First-principles data

## ZrCp(NMe2)3 adsorbed on hydroxylated wurtzite ZnO(10-10), with 3.0 terminal OH, 3.0 bridging OH and 3.0 H2O per nm², coverage 0.75 per nm², reacted: ZrC11H24N3 (with H from the surface, on O)
RPBE-D3//r2SCAN+rVV10 results
remark: not checked against measurements; other products may be lower
reactive adsorption energy E_ads vs. gas-phase adsorbate (more negative = stronger binding): -1.55 eV

## NH3 on OCH3-functionalized α-cristobalite SiO2(101) (4.9 OCH3 per nm²), coverage 0.61 per nm², reacted: split into CH5N (with CH3 from the surface, unbound) and H (on O), 1 N-H bond opened
r2SCAN+rVV10 results
remark: not checked against measurements; other products may be lower
reactive adsorption energy E_ads vs. gas-phase adsorbate (more negative = stronger binding): -0.89 eV

## SiMe3(NEt2) adsorbed on hydroxylated anatase TiO2(001), with 4.7 terminal OH per nm², coverage 0.78 per nm², reacted: SiC7H20N (with H from the surface, unbound)
rev-vdW-DF2//r2SCAN+rVV10 results
remark: not checked against measurements; the real surface's reconstruction is left out; other products may be lower
reactive adsorption energy E_ads vs. gas-phase adsorbate (more negative = stronger binding): -1.22 eV

## SiH4 adsorbed on the Pt(111)(2×2)-O surface with O in fcc hollows at 1/4 ML, coverage 0.94 per nm², reacted: split into SiH (on O and Pt) and 3 × H (on Pt), 3 Si-H bonds opened
vdW-DF2 results
remark: not checked against measurements; other products may be lower
reactive adsorption energy E_ads vs. gas-phase adsorbate (more negative = stronger binding): -2.17 eV